Calculated properties

Crystal  Symmetry  System  Method  Remark  Result
amorphous Ga-Zn mixed oxide with a molar Ga-to-Zn ratio of 1:1  -  O atom (bonded to 1 Ga and 3 Zn; to 1 Ga and 2 Zn without the defect; 2.97 Å from the defect) at interstitial H (charge -1; as a hydroxyl; nearest metals Zn at 2.4 Å, Zn at 2.4 Å, Zn at 2.6 Å, Zn at 2.7 Å and Zn at 3.2 Å)  DFT (r2SCAN)  not checked against measurements; a learned potential made the glass; metals trap two of the electrons; includes a lasting rearrangement of the glass; without the cell's charged background, about 0.2 eV higher per unit of positive charge; with the core hole its sign may differ  O 1s binding energy shift in the initial-state approximation, relative to the O mean in the pristine film 0.05 eV; O 1s BE shift (initial state only, same atom, defective minus pristine) -0.01 eV
Q³ α-cristobalite SiO2(101) surface (4.9 SiOH nm⁻²)  -  band of the Si-O stretch of OH bonded to Si (one mode per cell) at the reacting site after the step O-SiMe3* + GaMe3 → O-GaMe2* + SiMe4 (earlier: SiMe3(NMe2) binds at O-H and loses NMe2 as HNMe2), 1.6 nm² cell  r²SCAN+rVV10  the product may have lower forms  ⟨d⟩ of the stretching bonds 1.627 angstrom; Cartesian harmonic force constant k coupling the two atoms along their bond 26.4 eV/Å²; weight of the assigned motion in the band 79 %
non-crystalline silicon oxycarbide containing 9 atom % C but no H (simulation cell Si42C10O64)  -  reaction Si-C + H2S → Si-SH + H-C of one molecule with one Si-C bond, at one 1.93 Å bond picked as typical, with the attacked Si bonded to 2 O and 2 C, and the leaving C to 4 Si at angles of 108°, 111° and 127° to the bond, in the product  r²SCAN+rVV10  the glass is a bond-switching model  internuclear distance r between the attacked silicon and the leaving carbon 3.29 angstrom; Si···S separation of the attacked centre and the guest molecule's S 2.16 angstrom; interatomic distance between the reacting molecule's S and the migrating H 2.25 angstrom; leaving C–transferred H separation 1.09 angstrom
diamond cubic elemental silicon  No. 227  Co_i, charge 0, spin 1/2, about D3d symmetry, nucleus: Co with 6 Si at 2.33 Å, part of the defect and with the most spin  r²SCAN on HSE06 geometries  not HSE06's ground state  integrated spin magnetization in the atom's Voronoi volume 1.157 electrons
CH3CH2OH* → CH3CH2O* + H* on Mo(110) precovered with 2.9 (CH3)3CN/nm²  -  1.75 nm² cell  harmonic transition-state theory on rev-vdW-DF2  this method missed its lab check on clean surfaces' barriers; any barrier to entering the layer is left out  log10 of the reactive sticking coefficient at 300 °C, neglecting site blocking by the layer -1.7
interstitial H near the interface of SiO2 on relaxed Si0.5Ge0.5(001)  -  1.0 Å into the amorphous SiO2 from interface 2, bonded to 1 Ge + 1 Si at charge +1, bonded to 1 Si at charge -1  hybrid DFT (HSE06)  one site in one model; shallow levels aren't counted  stable charge state at the VBM of Si0.5Ge0.5 1 e; stable charge state for the Fermi level at the Si0.5Ge0.5 conduction band minimum -1 e
pristine (-111) facet of m-HfO2  -  one impact of a neutral 25 eV Xe atom, incident along the normal, on a line that passes 0.80 Å from O 1.2 Å below the top and 1.59 Å from Hf 1.2 Å below the top, slab at 0 K, at the moment of the greatest force on the projectile  r²SCAN+rVV10 on r²SCAN geometries  not checked against measurements; one trajectory, not a mean  potential energy relative to the slab at rest and the projectile at infinity 11.84 eV
defect complex of C_O and H near the interface of amorphous Al2O3 on amorphous In3GaZn2O8  -  2.3 Å into the amorphous In3GaZn2O8 from interface 1  HISS  one site in one model; a metastable level in HSE06; includes a wider rearrangement of the stack; its depth differs with its charge; the same calculation in HSE06 missed its lab check  trap energy ET − EV for the +4/+3 transition, with respect to the a-In3GaZn2O8 valence band 1.68 eV; trap energy ET − EV for the +2/+1 transition, with respect to the a-In3GaZn2O8 valence band 1.97 eV
the gas-phase ligand exchange MoH3Cl + SiH4 → MoH4 + SiH3Cl  -  -  PW6B95-D3(BJ)//ωB97X-D3(BJ)  not checked against measurements  ΔH_rxn at 298 K 74.5 kJ mol⁻¹
[Ti(H2PO4)2(OH)3(H2O)]⁻ in aqueous solution  -  octahedral, singlet, ligand bound by 2 phosphoryl O, protonated at phosphoryl O ×4; ligand, in any protonation state: phosphate  ωB97M-V/SMD//B3LYP-D4 with no outer waters  -  orbital energy of the HOMO -10.544 eV; LUMO level (possibly a diffuse orbital) 0.351 eV; continuum solvation free energy ΔG_solv -295.3 kJ mol⁻¹; μ about the COM 7.16 D
system of one B atom and a single unsupported 1H-WSe2 sheet without defects  -  -  RPBE-D3(0) on r²SCAN+rVV10 geometries  r2SCAN+rVV10 missed the one such barrier measured; bonds of the sheet break open; a lower site may be missing; the top is no saddle, but the path's highest minimum; a trap on the path costs more to leave; only between two bound sites, not for getting free; partly strain, at r2SCAN+rVV10's lattice constant  energy barrier for passing through the sheet from the landing site 0.00 eV
F-43m GaSb with [Ge_Ga] = 1.1×10²¹ cm⁻³ (6.25% of Ga sites)  -  periodic array of neutral dopants, at the undoped r2SCAN+rVV10 lattice, no spin-orbit coupling  TASK on r²SCAN geometries  the same calculation in HSE06 missed its lab check; the sampled k-points may miss some valleys  shift of the absorption edge to higher energy in the dopant-free host with the same number of extra electrons in jellium 0.744 eV; conductivity effective mass of the undoped host with an equal electron concentration in jellium 0.202 m0; bare plasma energy of the jellium-doped host at the same electron density 2.74 eV
aqueous oxidation of the Si-Si bond of SiH(OH)-SiH2 in the ring SiH(OH)(SiH2)5 (a cluster model of amorphous silicon) by peracetic acid  -  3 further explicit waters, etchant at 1 mol/L, multistep oxidation  ωB97M-V/SMD//B3LYP-D4  this method missed its lab check  Gibbs free energy barrier at 25 °C (largest rise from the reactants or any preceding minimum) 77.4 kJ mol⁻¹; decadic logarithm of the Eyring–Polanyi rate per bond in s⁻¹ at 25 °C with etchant at 1 mol dm⁻³ -0.8; base-10 logarithm of the second-order rate constant per bond in L/(mol·s) from the Eyring equation at 25 °C and infinite dilution -0.8
amorphous Ga-Zn mixed oxide with a molar Ga-to-Zn ratio of 2:1  -  Zn atom (bonded to 4 O at 1.91 to 2.05 Å), defect-free, quenched sample 6  r²SCAN with semicore states  such values missed their lab check; a learned potential made the glass  ⁶⁷Zn quadrupolar coupling constant C_Q 23.5 MHz
moly disilicide  No. 180  C40 structure, in tension along [0001], other stresses relaxed  RPBE  the same calculation in r2SCAN missed its lab check; treated as a metal, though r2SCAN gives it a small gap; in r2SCAN an instability sets in before the peak  ideal tensile strength (first maximum of the true stress) 33.4 GPa
gaseous AlMe2Cl  -  name: chlorodimethylaluminium (DMAC)  binary-encounter-Bethe (BEB) theory on G0W0 levels//ωB97X-D3(BJ)  not checked against measurements  electron-impact ionization rate constant (Maxwellian EEDF, Te = 2 eV) 2.5e-16 m³/s; electron-impact ionization rate constant (Maxwellian EEDF, Te = 3 eV) 2.4e-15 m³/s; electron-impact ionization rate constant (Maxwellian EEDF, Te = 5 eV) 1.7e-14 m³/s; electron-impact ionization rate constant (Maxwellian EEDF, Te = 10 eV) 9.3e-14 m³/s
N2 interstitial in melt-quenched amorphous InGaZnO4 (quench rate: 270 K/ps)  -  mean over sites beside voids  HSE06 (relaxed in HSE06) + transition-state theory with r²SCAN prefactors  a learned potential made the glass; not checked against measurements; a lower hop is often missed; one hop doesn't show how mobile it is  common logarithm of the N2 jump rate over the lowest barrier, per second, 100 °C, charge state 0 -13.8; common logarithm of the N2 jump rate over the lowest barrier, per second, 250 °C, charge state 0 -6.3; common logarithm of the N2 jump rate over the lowest barrier, per second, 400 °C, charge state 0 -2.2
cubic yttrium sesquioxide  No. 206  nearest-neighbor H_i–Hf_Y pair, charge +1, spin 1/2, on the Y site with 6 O at a mean 2.28 Å, about C1 symmetry, nucleus: Hf with 6 O at 2.11 to 2.12 Å, part of the defect, 4.42 Å from the atom with the most spin  DD-PBE0 on HSE06 geometries  this charge is never the stable one  integrated spin magnetization in the atom's Voronoi volume 0.001 electrons
surface step SiH3N(CH3)2(ads) → N(CH3)2(ads) + SiH3(ads) on Co/Si-terminated CoSi(100) with a preadsorbed Cp coverage of 1.9 nm⁻²  -  1.56 nm² cell  harmonic transition-state theory on rev-vdW-DF2  this method missed its lab check on clean surfaces' barriers; may be too fast, as any rise to the separated fragments isn't counted  log10 of the reactive sticking coefficient at 300 °C, neglecting site blocking by the layer 0.0
shorted metal-ferroelectric-metal structure of Pca2_1 Hf0.5Zr0.5O2(001) with O-terminated RuO2(100) as top and bottom electrodes  -  8 cation planes thick, ordered alloy, rutile RuO2 strained to fit the film, abrupt single-domain model, polarization counted from cubic fluorite, with 1/2 N added for each outermost cation at its top interface, polarized away from the top interface, planes counted from the interface that the polarization points away from  r²SCAN+rVV10  not checked against measurements  LDOS at EF (cation plane 7) 0.0025 per eV per cation; LDOS at EF (cation plane 8) 0.050 per eV per cation
4H-carborundum  -  nearest-neighbor S_C–C_Si pair, 4H polytype, charge +1, spin 1/2, on the hexagonal site of C and the quasi-cubic site of Si, about Cs symmetry, nucleus: C with 4 Si at 1.87 to 1.90 Å, 4.34 Å from the atom with the most spin, mean of 2 alike  r²SCAN on HSE06 geometries  in a test radical the isotropic part was over 25% off the all-electron value  isotropic ¹³C hyperfine coupling constant 16.4 MHz; dipolar ¹³C hyperfine coupling constant T (A∥ = a_iso + 2T) 1.34 MHz
gaseous SiH3Ph  -  name: phenylsilane  binary-encounter-Bethe (BEB) theory on G0W0 levels//ωB97X-D3(BJ)  not checked against measurements  total electron ionization cross section at 70 eV 18.4 Å²; total electron ionization cross section at 100 eV 17.6 Å²; total electron ionization cross section at 200 eV 13.6 Å²; total electron ionization cross section at 500 eV 7.84 Å²; total electron ionization cross section at 1000 eV 4.72 Å²
bare wurtzite ZnO(10-10)  -  ligand transfer O* + WOF4 → O-WOF3* + F*, which hands F to a top Zn atom (originally bonded to 3 O), 1.34 nm² cell  transition-state theory on RPBE//r²SCAN+rVV10  not checked against measurements; a higher saddle may lie on the way  common logarithm of the elementary-step rate constant in s⁻¹ at 150 °C, referenced to the adsorbed state 7.2; common logarithm of the elementary-step rate constant in s⁻¹ at 250 °C, referenced to the adsorbed state 8.3; common logarithm of the elementary-step rate constant in s⁻¹ at 350 °C, referenced to the adsorbed state 9.0
[Pb(HSO4)(H2O)5]⁺ in aqueous solution  -  roughly octahedral, singlet, ligand bound by 1 sulfuryl O, protonated at sulfuryl O; ligand, in any protonation state: sulfate  B3LYP-D4/C-PCM with no outer waters  -  bond length Pb–O(sulfuryl) 2.588 angstrom; minimum Pb–O(H2O) bond distance 2.541 angstrom; d_max(Pb–OH2) 2.873 angstrom
Al2O3 on Si(001)  -  O vacancy (charge 0; 4.3 Å into the amorphous Al2O3 from the interface; nearest its centre are Al at 1.5 Å, Al at 1.6 Å and Al at 1.8 Å) in a stack  PBEsol on HSE06 geometries  atoms' shifts narrowly missed their lab check; one small model of the interface  initial-state O 1s BE with the defect minus that without it, for one atom 2.9 Å from the defect center 0.13 eV; initial-state Al 2p BE with the defect minus that without it, for one atom 2.9 Å from the defect center -0.05 eV; change in O 1s binding energy on introducing the defect (initial-state model, single atom, lower in value of 2 kinds of site 3.0 Å from the defect centre) -0.16 eV; defect-induced chemical shift of the oxygen 1s binding energy (initial state, one atom, higher-valued of 2 environments at 3.0 Å from the defect centre) 0.09 eV; initial-state Al 2p BE with the defect minus that without it, for one atom 3.1 Å from the defect center 0.05 eV; change in O 1s binding energy on introducing the defect (initial-state model, single atom, lower in value of 2 kinds of site 3.3 Å from the defect centre) -0.14 eV
rhombohedral lanthanum aluminium oxide  -  nearest-neighbor Ca_La–Ca_La pair, in its lowest form at each charge  HSEsol  rough, as the host's stress is far from linear; not checked against measurements  trace of the relaxation volume tensor for q = -1, EF at the VBM -3.6 Å³; charge-state -1 relaxation volume, Fermi level pinned to the conduction band edge -1.8 Å³
clean C54-TiSi2(001) slab  -  C atom (bonded to O and Mo, and to 2 Si and Ti of the surface; one of 2 alike) of intact adsorbed Mo(CO)6, coverage 0.64 per nm²  RPBE ΔSCF on r²SCAN+rVV10 geometries  not checked against measurements; the thin slab distorts; the surface is metastable, as it has a lower form; at best metastable, as a reacted form is lower  C 1s core-level shift (work function of the adsorbate-free surface added) with respect to C bound to O and Mo in gaseous molybdenum hexacarbonyl -5.18 eV
C  Fd-3m  N on C's site next to Sn on C's site, charge -1, atom: C with 3 C at 1.48 to 1.54 Å and 1 Sn at 2.32 Å, 2.2 Å from the defect  PBEsol ΔSCF on r²SCAN geometries  such values missed their lab check; one k-point can split like atoms by about 0.3 eV  C 1s core-level shift relative to the perfect crystal -3.56 eV
amorphous In-Zn mixed oxide with a molar In-to-Zn ratio of 1:2  -  O atom (bonded to 1 In and 3 Zn; 3.17 Å from the defect) at interstitial H (charge +1; as a hydroxyl; nearest metals Zn at 2.3 Å, Zn at 2.5 Å, Zn at 2.5 Å, In at 2.6 Å and Zn at 2.7 Å)  LAK on r²SCAN geometries  such values missed their lab check; a learned potential made the glass  electric quadrupole coupling constant C_Q of the O-17 nucleus -2.24 MHz
AlMo3  No. 223  Pt_Mo  DFT (r2SCAN)  -  partial charge on platinum from Bader analysis -1.93 e; local magnetic moment on Pt 0 μ_B; relaxation volume 0.8 Å³; minimum Pt-Mo distance 2.57 angstrom; minimum Pt-Al distance 2.74 angstrom
O adsorbed on clean Ta(110), coverage 26.1 nm⁻²  -  reaction 1/2 O2(g) → O(surface), 0.92 nm² cell  RPBE//r²SCAN+rVV10  r2SCAN+rVV10 missed its lab check; a rebuilt layer, which a real surface needn't reach  coverage-averaged reaction energy, 0 → this coverage -3.90 eV; average reaction energy from 19.6 per nm² to this coverage -3.60 eV
gallium mononitride  No. 186  (10-10) cleavage through a layer of interstitial Cu, wurtzite structure, 1.51 Cu per nm² or 1 per 4 primitive cells of the plane, neutral cell, cut between atomic planes 1.84 Å apart, with Ga and N outermost on both sides  HSE06 on r²SCAN geometries  not checked against measurements  change in relaxed cleavage energy per copper atom (energy of segregation from the crystal to the cleaved surface, negative means embrittlement) -4.60 eV; relaxed (W_sep − W_sep,pure)/W_sep,pure -31.1 %; relaxed work of separation W_sep (both surfaces combined) 2.47 J/m^2